Calculated properties

Compound; Symmetry; System; Method; Frequency of the most intense IR-active phonon from 50 to 80 cm⁻¹ [cm⁻¹]; Integrated intensity of the strongest infrared band in the 50–80 cm⁻¹ region [km/mol per formula unit]; Volume-normalised total infrared band strength in the range 50–80 cm⁻¹ [km/mol per Å³]; Relative contribution of the most intense infrared peak in the range 50–80 cm⁻¹ to the total intensity of the whole spectrum [%]; ω_max(Γ) without LO-TO splitting [cm⁻¹]
K₄Se₁₄Zr₃; C2/c, No. 15; window: 50 80; r2SCAN+rVV10; 60; 84; 0.36; 3; 282